DFT results

Compound; System; Method; Remark; Valence band edge relative to the wurtzite VBM, with levels aligned at the anions [eV]; Conduction-band offset relative to the wurtzite phase, aligned at the anions [eV]
Lu-doped layered hexagonal Ga0.75Sc0.25N (2.08% of cation sites, layers held flat); 0 GPa, Ga35Sc12LuN48 quasirandom supercell, single configuration; HSE06 on r²SCAN+rVV10 geometries; not checked against measurements; 0.83; -0.08
Gd-doped zinc-blende Al0.75Sc0.25N (8.33% of cations replaced); 0 GPa, Al32Sc12Gd4N48 quasirandom supercell, single configuration; HSE06 on r²SCAN+rVV10 geometries; "not checked against measurements; 4f levels left out"; -0.07; -0.68
rock salt ZnO with Cd on 4.17% of the cation sites; stress-free, one quasi-random Zn46Cd2O48 cell; HSE06 on r²SCAN+rVV10 geometries; not checked against measurements; 0.15; 0.21
rock-salt Al0.75Sc0.25N with 12.5% Ti substitution and 4.17% compensating cation vacancies (both per cation site); 0 GPa, Al28Sc12Ti6N48 quasirandom supercell, single configuration; HSE06 on r²SCAN+rVV10 geometries; not checked against measurements; 0.46; -1.46
halite-type Ga0.75Sc0.25N with aluminum replacing 25% of the host cations; 0 GPa, Ga24Sc12Al12N48 quasirandom supercell, single configuration; HSE06 on r²SCAN+rVV10 geometries; not checked against measurements; 0.66; -0.28
layered hexagonal (held flat) GaN with B on 12.5% of the cation sites; stress-free, one quasi-random Ga42B6N48 cell; HSE06 on r²SCAN+rVV10 geometries; not checked against measurements; 0.07; -0.28
Dy-doped layered hexagonal GaN (25% of cation sites, layers held flat); 0 GPa, Ga36Dy12N48 quasirandom supercell, single configuration; HSE06 on r²SCAN+rVV10 geometries; "not checked against measurements; 4f levels left out"; 0.73; -0.15
zinc blende GaN with Mg on 8.33% of the cation sites and Hf on 8.33% of the cation sites; stress-free, one quasi-random Ga40Mg4Hf4N48 cell; HSE06 on r²SCAN+rVV10 geometries; not checked against measurements; 0.05; -0.16